DFT results

Formula & Space group & Method & Result \\
\hline
α-quartz-type boron arsenate & - & r2SCAN & electron mass (in the ab plane) 0.67 m_e; electron mass (along c) 0.60 m_e \\
C13H10F3N3O2 & P-1 & r2SCAN+rVV10 & electron mass (at 31° from [101]) 0.93 m_e; electron mass (at 31° from [11−1]) 3.1 m_e; electron mass (normal to the ac plane) 38 m_e \\
C10H14CoN4O8 & P-1 & r2SCAN+rVV10 & electron mass (at 6° from a) 1.1 m_e; electron mass (at 8° from the normal to the ab plane) 1.8 m_e; electron mass (at 15° from the normal to the ac plane) 11 m_e \\
AlKP2S7 & C2 & r2SCAN & electron mass (at 9° from [101]) 0.54 m_e; electron mass (along b) 4.0 m_e; electron mass (at 24° from c) 4.7 m_e \\
Mg2CdSb2 & P3m1 & r2SCAN+rVV10 & electron mass (in the ab plane) 0.18 m_e; electron mass (along c) 0.16 m_e \\
C5H9N2NaO6 & P-1 & r2SCAN+rVV10 & electron mass (at 27° from the normal to the ac plane) 5.0 m_e; electron mass (at 13° from [1−1−1]) 6.7 m_e; electron mass (at 17° from a) 19 m_e \\
Ru(CO)3(BF4)2·3H2O & R-3 & r2SCAN+rVV10 & electron mass (in the ab plane) 8.8 m_e; electron mass (along c) 10 m_e \\
C12H14AgF6N6P & C2/c & r2SCAN+rVV10 & electron mass (along b) 1.8 m_e \\